Computed values

Q: What does GGA-PBE give for TlGaSe2 (#23) (+3% uniaxial deformation along [010])?
A: The electron effective mass is 0.24 m0.